Cl substituting for Co at the coincidence interface of B20 CoSi(001) with Ta-terminated WC-type TaN(0001), solute coverage 1 atom per 1.54 nm², 8:21 coincidence cell, 0° rotation, TaN strained -0.5% and -1.5% by RPBE (remark: the same calculation in r2SCAN missed its lab check; an idealized interface, with no sites tried inside the TaN; the interface was relaxed in a higher electronic state; the host has moments that may be an artifact; the conductor would break within itself first) -> free-surface minus interface segregation energy per solute atom (Rice-Wang, negative = embrittling), with the solute on the CoSi fracture surface -4.51 eV
Si-terminated CoSi2(111) slab with adsorbed cyclo[C(CH2CH3)CH2CH2CH2CH2] by rev-vdW-DF2 -> shortest adsorbate-to-substrate C–Si bond distance 1.98 Å, maximum C-C bond length within the adsorbate 1.56 Å
layered hexagonal (held flat) AlN with Gd on 8.33% of the cation sites, clamped to the wurtzite phase's (0001) plane at -2% biaxial strain, one quasi-random Al44Gd4N48 cell by r²SCAN+rVV10 (remark: not checked against measurements) -> energy relative to the wz film 581.8 meV per formula unit
O + Ar system (two neutral atoms in free space), lowest electronic state found, classical scattering, repulsive part of the potential, vs. center-of-mass energy by scalar-relativistic r²SCAN (remark: not checked against measurements) -> MTCS at 100 eV 2.04 Å², MTCS at 300 eV 1.21 Å², MTCS at 1000 eV 0.528 Å², MTCS at 3000 eV 0.209 Å²
monoclinic hafnium oxide [P2_1/c], H_i–Sr_Hf, charge -1, C1 symmetry, local vibrational mode: the 2nd highest of 2, a bend or wag of H across its bond to O by RPBE at r²SCAN's lattice -> harmonic frequency ω 840 cm^-1
Ti at the coincidence interface of Mo(110) with Si-terminated 3C-SiC(111), substituting on the most compressed Mo site, one solute atom per 0.84 nm², matched at 6:5 surface cells, rotated by 19.5°, SiC strained by 2.3% and 0.2% by r2SCAN (remark: not checked against measurements; an idealized interface, with no sites tried inside the SiC) -> solute binding energy relative to a substitutional site in bulk Mo, negative if bound 0.29 eV
bare C54-TiSi2(001), P atom (in PH2; bonded to 2 H, and to Si and Ti of the surface) of reacted PH3 (split into PH2 (on Si and Ti) and H (on Si and Ti)), coverage 0.64 per nm² by RPBE ΔSCF on r²SCAN+rVV10 geometries (remark: its lab check passed, but had no case like this; the thin slab distorts; the surface is metastable, as it has a lower form; other products may be lower) -> Fermi-referenced P 2p3/2 XPS binding energy calibrated to a single measured peak 129.81 eV
Ni2Al3 [P-3m1], (10-12) surface, outer planes as cut: Al/AlNi/AlNi/Al at depths of 0.0/0.7/1.3/2.0 Å, axes: 4.0 × 4.0 × 4.9 Å by rev-vdW-DF2 (remark: not checked against measurements) -> vacuum work function 4.40 eV
reaction RuCp2* → Ru(cyclo[CCHCHCHCH])(Cp)* + H* on Al-terminated RuAl(100) precovered with 22.3 Ru per nm², A = 1.61 nm² by harmonic transition-state theory on rev-vdW-DF2 (remark: this method missed its lab check on clean surfaces' barriers; the barrier may be far too high, as the path may not begin at the reactant's lowest pose; the program warned about an electronic state; the search may have missed a lower arrangement of the layer; may be too fast, as any rise to the separated fragments isn't counted) -> log10 of the reactive sticking coefficient at 300 °C 0.0
amorphous Si3N4 with 4.3 NH2 and 4.3 NH per nm², RuO4 adsorbed on a full inhibitor layer of pivalic acid (bound by tBuCOOH + NH2* → C5H9O2* + NH3; 3.4 per nm²), less one molecule per cell,, 1.16 nm² cell, gas at 10 Pa by transition-state theory on HSE06-D3(BJ)//r²SCAN+rVV10 (remark: not checked against measurements; one patch of a glass that a learned potential made; the slab has a lower form; with estimated vibrations) -> log10(θ) at adsorption-desorption equilibrium for the intact molecule, 250 °C, reactions ignored -5.7
amorphous InGaZnO4 (cooled at 270 K/ps), Zn atom (bonded to 4 O; 3.62 Å from the defect) at an O vacancy holding one H (charge +1; as H on metal; the missing O was bonded to 2 In and 2 Ga; nearest metals Ga at 1.9 Å, In at 2.2 Å, Ga at 2.6 Å, In at 2.8 Å and In at 3.5 Å) by r2SCAN (remark: not checked against measurements; a learned potential made the glass; without the cell's charged background, about 0.2 eV higher per unit of positive charge; with the core hole its sign may differ) -> Zn 1s binding energy shift in the initial-state approximation, relative to the Zn mean in the pristine film -0.88 eV, initial-state contribution to the Zn 1s binding energy shift, referenced to the same atom with no defect present -0.39 eV
the reaction chain-C6* → CCCCC* + C* on Al/Ir-terminated IrAl(110), chain-C6: a chain of bare carbon atoms by harmonic transition-state theory on optB88-vdW//rev-vdW-DF2 (remark: the same calculation in rev-vdW-DF2 missed its lab check on barriers) -> log10 k_fwd (s⁻¹) at 200 °C -7.8, log10 k_fwd (s⁻¹) at 300 °C -4.2, log10 k_fwd (s⁻¹) at 400 °C -1.7, log10 of the backward rate constant in site⁻¹ s⁻¹ at 300 °C and unit coverages 2.2
the gas-phase dissociation MnOF2 → MnOF + F by PBE0-D3(BJ)//ωB97X-D3(BJ) (remark: not checked against measurements) -> ΔE_diss(0 K) 4.00 eV
a free-standing (110) film of 8 cation layers cut from polar orthorhombic (Pca21) Hf0.5Zr0.5O2, polar axis c, Hf and Zr in alternate planes, with 3 × (O added as a peroxide) on each face per 37 Å² cell by PBEsol on r²SCAN+rVV10 geometries (remark: not checked against measurements) -> surface energy σ (mean of both faces, relative to the crystal and free O2 at 0 K) 2.06 J/m^2, excess energy over the bulk monoclinic (P21/c) polymorph and free O2 molecules at 0 K 647.7 meV per cation, energy of the parent bulk crystal relative to the bulk monoclinic (P21/c) phase 55.8 meV per cation, oxygen adsorption energy E_ads per adatom in the peroxo configuration, with respect to the clean film and O2 (exothermic if negative) 0.360 eV, abs. face-to-face vacuum-level offset 0.36 eV
amorphous SiO2 film surface with an areal OH density of 4.1/nm², reaction O-H* + HfI4 → O-HfI3* + HI at a full inhibitor layer of trimethoxy(propyl)silane (bound by Si(nPr)(OMe)3 + H* → SiC5H13O2* + CH4O; 2.8 per nm²), A = 1.45 nm², P = 10 Pa by transition-state theory on ωB97M-V//r²SCAN+rVV10 (remark: not checked against measurements; one patch of a glass that a learned potential made; the slab has a lower form; with estimated vibrations) -> log10 of the site-normalised net rate (s⁻¹) at 150 °C, parallel reactions not considered -9.8, log10 of the site-normalised net rate (s⁻¹) at 250 °C, parallel reactions not considered -8.0, log10 of the site-normalised net rate (s⁻¹) at 350 °C, parallel reactions not considered -6.9
indium phosphide [F-43m], compressed along the [100] axis, cell otherwise free to relax by r2SCAN -> compressive Cauchy stress at a compressive strain of 12% 5.12 GPa, compressive Cauchy stress at a compressive strain of 14% 5.61 GPa, compressive Cauchy stress at a compressive strain of 16% 6.01 GPa, compressive Cauchy stress at a compressive strain of 18% 6.39 GPa, compressive Cauchy stress at a compressive strain of 20% 6.69 GPa, compressive Cauchy stress at a compressive strain of 22% 6.93 GPa
gas-phase dissociative electron attachment e⁻ + CH3CHFCH3 → iPr⁻ + F, parent molecule: 2-fluoropropane by B2GP-PLYP-D3(BJ)//ωB97X-D3(BJ) (remark: not checked against measurements) -> thermodynamic threshold energy at 0 K 5.16 eV
In2O3 (Ia-3) doped on O sites at an atomic ratio Cl/(Cl + O) = 4.17% (1.9×10²¹ cm⁻³), neutral dopants in a periodic supercell, undoped r2SCAN lattice parameters, without SOC by TASK on r²SCAN geometries (remark: not checked against measurements) -> Fermi energy measured from the bottom of the conduction band 1.584 eV
the gas-phase reaction [GaCl2(NEtMe)]2 → 2 GaCl2(NEtMe) by a collision-limit estimate on CCSD(T)//PBE0-D3(BJ) (remark: not checked against measurements) -> common logarithm of an upper bound on the high-pressure-limit rate constant in s⁻¹ at 200 °C -5.7, common logarithm of an upper bound on the high-pressure-limit rate constant in s⁻¹ at 300 °C -1.0, common logarithm of an upper bound on the high-pressure-limit rate constant in s⁻¹ at 400 °C 2.3
an adlayer of atomic N on Ni/Si-terminated NiSi(010) (axes b < a < c), 1.16 nm² cell by optB88-vdW//rev-vdW-DF2 (remark: not checked against measurements; the surface itself rearranges; lies above a mixture of thinner and denser layers in rev-vdW-DF2) -> average formation energy per adsorbate at a coverage of 14.7 nm⁻², relative to gas-phase N2 -0.36 eV
missing O atom near the interface of Al2O3 on In0.5Ga0.5As(001) terminated by cations, 5.8 Å into the amorphous Al2O3 from interface 1, the upper cation-terminated (001) face of In0.5Ga0.5As against Al2O3, total charge +1, reaction: H in the O vacancy → the vacancy + H on a nearby anion by r2SCAN (remark: one path at one site in one model; the products have a lower arrangement; only H's modes are counted; not checked against measurements) -> ZPE(TS) − ZPE(initial state), H isotope -0.052 eV, zero-point energy contribution to the forward reaction barrier for deuterium -0.037 eV, zero-point energy correction to the reverse barrier for hydrogen -0.129 eV, zero-point shift of the backward barrier, ²H -0.091 eV, ZPE correction to the reaction energy (H) 0.077 eV, zero-point vibrational energy (ZPVE) correction to the energy of reaction, deuterium case 0.054 eV
LaSn [Cmcm], r²SCAN meta-GGA geometry, axes labelled b, a, c from longest to shortest by PBEsol + Boltzmann transport with a constant mean free path (remark: not checked against measurements) -> three-axis-averaged transverse orbital Δρ/ρ(0) at Bℓ = 100 T nm (ℓ the mean free path) 1.2 %, three-axis-averaged transverse orbital Δρ/ρ(0) at Bℓ = 1000 T nm (ℓ the mean free path) 41 %, orbital LMR at B × MFP = 100 T nm (mean of three axes) 0.56 %, orbital LMR at B × MFP = 1000 T nm (mean of three axes) 24 %
bare tungsten(110), reaction MoF6 → MoF5* + F* at a full inhibitor layer of trimethoxy(propyl)silane (bound by Si(nPr)(OMe)3 → SiC5H13O2* + CH2O* + ½ H2; 2.0 per nm²), less one molecule per cell,, A = 1.48 nm², P = 10 Pa by transition-state theory on r²SCAN+rVV10 (remark: not checked against measurements; from a constrained structure, not a true saddle; other bonds change too; the reference layer relaxed to a lower form; with estimated vibrations) -> log10 of the prefactor of the reaction from the adsorbed state in s⁻¹ at 400 °C 13.2, log10 of the forward rate constant from the adsorbed state (s⁻¹) at 400 °C 11.9
inverse spinel zinc orthostannate [P4_122], Bi_Zn, at the 4c position, 4 × O at ⟨d⟩ = 1.99 Å by r²SCAN with HSE06 band edges (remark: a further charge may be stable; a charge may not be stable; the carriers may be the host's own) -> highest stable charge state 3 e
gaseous tin dichloride (SnCl2), Sn atom (bonded to 2 Cl), isolated molecular species by RPBE ΔSCF on r²SCAN+rVV10 geometries -> core-level Sn 3d5/2 binding-energy shift (relative to Sn bonded to 4 C in gaseous SnMe4) 2.84 eV
Zn-Zr co-doped wurtzite AlN with 16.7% Zn and 16.7% Zr on the cation sites, fully relaxed Al32Zn8Zr8N48 supercell, one special quasi-random structure by r2SCAN (remark: the same calculation in r2SCAN+rVV10 missed its lab check) -> electromechanical coupling coefficient k_t² 11.0 %
L21 AgAuZn2, single-crystalline, (110) top surface, in-plane current with I ⟂ [1-10], specularity parameter p = 0 at all surfaces by r²SCAN + a Boltzmann size-effect model (remark: not checked against measurements; its bulk resistivity comes from a calculation that missed its lab check) -> resistivity of a 5 nm wide square wire at 295 K 23.0 μΩ cm, resistivity of a 10 nm wide square wire at 295 K 14.8 μΩ cm, resistivity of a 20 nm wide square wire at 295 K 10.6 μΩ cm
tBuCOOH adsorbed on hydroxylated monoclinic ZrO2(-111), with 4.5 bridging OH per nm², molecularly adsorbed at 0.75 per nm² by RPBE-D3//r²SCAN+rVV10 (remark: not checked against measurements; at best metastable, as a reacted form is lower in r2SCAN+rVV10) -> adsorption energy, negative when adsorption is favourable -1.16 eV
bare Ru(0001), reaction Ru(tmm)(CO)3 → Ru(tmm)(CO)2* + CO* (Ru(tmm)(CO)3 = tricarbonyl(trimethylenemethane)ruthenium) at a full inhibitor layer of HCOOH (bound by HCOOH → CHO2* + ½ H2; 7.6 per nm²), 1.57 nm² cell by rev-vdW-DF2//r²SCAN+rVV10 (remark: not checked against measurements; the inhibitors move aside, over an unknown barrier) -> transition-state energy relative to the separated reactants 1.84 eV, Ea from the adsorbed state 2.34 eV, transition-state energy difference between the inhibited and uninhibited surfaces (inhibited − uninhibited, each at its best site) 5.17 eV, reaction energy from the separated reactants to the adsorbed products 0.28 eV
gaseous Si(SiCl3)Cl, name: chloro(trichlorosilyl)silicon by ωB97M-V without VV10//ωB97X-D3(BJ) (remark: not checked against measurements) -> isotropic static electronic polarizability 16.7 Å^3
reaction Ti(CH3CH(CH3)O)2* → Ti(CH3CH(CH3)O)(CH3C(CH3)O)* + H* on Al-terminated Al3Ti(110) by harmonic transition-state theory on rev-vdW-DF2 (remark: this method missed its lab check on barriers; the program warned about an electronic state; the barrier may be too low, as DFT didn't follow the whole path) -> log10 of the backward rate constant in site⁻¹ s⁻¹ at 300 °C and unit coverages 10.7
titanium [P6_3/mmc], B_i, minimum-energy position, 6 Ti around B, α-B (rhombohedral) as the B source by r2SCAN (remark: this method missed its lab check on heats of solution) -> solution energy without ZPE correction -0.41 eV